Q: What does r2SCAN give for Re on Ga's site in Ga3AlP4 [P-43m] (an ordered alloy)?
A: The shortest Re–P separation, defect charge -1 is 2.31 Å and the Δr(Re) from the lattice site, q = -1 is 0.09 Å.